LAK on r2SCAN geometries run on InGaZnO4 (amorphous), In atom (bonded to 6 O at 2.09 to 2.23 Å), undefected host, quenched structure no. 6 (remark: such values missed their lab check, which had only other elements; a learned potential made the glass) finished: ¹¹⁵In quadrupolar coupling constant C_Q = 138 MHz
HSE06 on r2SCAN geometries run on amorphous In-Ga-Zn-O (In:Ga:Zn = 3:1:2), In atom (bonded to 6 O at 2.14 to 2.25 Å), undefected host, quenched structure no. 3 (remark: such values missed their lab check, which had only other elements; a learned potential made the glass) finished: ¹¹⁵In quadrupolar coupling constant C_Q = 178 MHz
HSE06 on r2SCAN geometries run on amorphous In-Ga-Zn-O (In:Ga:Zn = 1:3:2), In atom (with a share of the trapped electrons; neighbours O at 2.08, 2.19 and 2.37 Å; nearest metal Ga at 2.71 Å; 2.96 Å from the defect) at an O vacancy holding one H (charge -1; as H on metal; the missing O was bonded to 1 In and 2 Ga; nearest metals Ga at 1.8 Å, Ga at 2.0 Å, Ga at 2.8 Å, In at 3.0 Å and Zn at 3.3 Å) (remark: such values missed their lab check, which had only other elements; a learned potential made the glass; metals trap two of the electrons, and in HSE06 such forms are almost never as stable as charge +1; includes a lasting rearrangement of the glass; the sign means little, as η is near 1) finished: ¹¹⁵In quadrupolar coupling constant C_Q = 432 MHz, quadrupolar asymmetry parameter η_Q = 0.94
DFT-r2SCAN run on amorphous In2O3, In atom (bonded to 6 O at 2.01 to 2.48 Å), defect-free, quenched sample 1 (remark: such values missed their lab check, which had only other elements; a learned potential made the glass) finished: ¹¹⁵In quadrupolar coupling constant C_Q = -259 MHz, quadrupolar asymmetry parameter η_Q = 0.66
r2SCAN with semicore states run on amorphous In-Ga-Zn oxide (In:Ga:Zn = 2:2:1), In atom (bonded to 5 O at 2.09 to 2.27 Å), defect-free, quenched sample 6 (remark: such values missed their lab check, which had only other elements; a learned potential made the glass) finished: ¹¹⁵In quadrupolar coupling constant C_Q = 196 MHz
HSE06 on r2SCAN geometries run on amorphous In-Ga-Zn-O (In:Ga:Zn = 4:1:1), In atom (bonded to 6 O; to 5 O without the defect; 3.80 Å from the defect) at interstitial H (charge +1; as a hydroxyl; nearest metals Zn at 2.4 Å, In at 2.5 Å, In at 2.6 Å, In at 2.7 Å and In at 2.7 Å) (remark: such values missed their lab check, which had only other elements; a learned potential made the glass) finished: ¹¹⁵In quadrupolar coupling constant C_Q = 292 MHz
HSE06 on r2SCAN geometries run on amorphous In-Ga-Zn-O (In:Ga:Zn = 10:1:1), In atom (bonded to 5 O; 3.32 Å from the defect) at interstitial H (charge -1; as H on metal; nearest metals In at 1.9 Å, In at 1.9 Å, In at 2.4 Å, Zn at 2.7 Å and In at 3.0 Å) (remark: such values missed their lab check, which had only other elements; a learned potential made the glass; usually not the lowest form at this charge) finished: ¹¹⁵In quadrupolar coupling constant C_Q = 204 MHz
LAK on r2SCAN geometries run on amorphous In-Ga-Zn oxide (In:Ga:Zn = 5:1:3), In atom (bonded to 5 O; to 6 O without the defect; 2.49 Å from the defect) at an O vacancy holding one H (charge +1; as H on metal; the missing O was bonded to 3 In and 1 Zn; nearest metals In at 1.9 Å, In at 2.5 Å, In at 2.5 Å, Zn at 2.6 Å and In at 3.3 Å) (remark: such values missed their lab check, which had only other elements; a learned potential made the glass; includes a lasting rearrangement of the glass) finished: ¹¹⁵In quadrupolar coupling constant C_Q = 225 MHz
HSE06 on r2SCAN geometries run on amorphous In-Ga-Zn oxide (In:Ga:Zn = 5:1:6), In atom (bonded to 5 O; to 6 O without the defect; 3.35 Å from the defect) at an O vacancy (charge +2; the missing O was bonded to 2 In and 1 Ga; nearest metals In at 2.2 Å, Ga at 2.5 Å, Zn at 3.2 Å, Zn at 3.3 Å and In at 3.3 Å) (remark: such values missed their lab check, which had only other elements; a learned potential made the glass; includes a lasting rearrangement of the glass) finished: ¹¹⁵In quadrupolar coupling constant C_Q = -283 MHz
LAK on r2SCAN geometries run on amorphous In-Ga-Zn-O (In:Ga:Zn = 2:1:1), In atom (bonded to 5 O at 2.03 to 2.39 Å), undefected host, quenched structure no. 6 (remark: such values missed their lab check, which had only other elements; a learned potential made the glass) finished: ¹¹⁵In quadrupolar coupling constant C_Q = 180 MHz
LAK on r2SCAN geometries run on indium gallium oxide (amorphous, 3 In per 1 Ga), In atom (bonded to 6 O; 3.87 Å from the defect) at interstitial H (charge -1; as H on metal; nearest metals In at 1.8 Å, In at 1.9 Å, Ga at 3.1 Å, In at 3.2 Å and In at 3.4 Å) (remark: such values missed their lab check, which had only other elements; a learned potential made the glass; usually not the lowest form at this charge; includes a lasting rearrangement of the glass) finished: ¹¹⁵In quadrupolar coupling constant C_Q = -96 MHz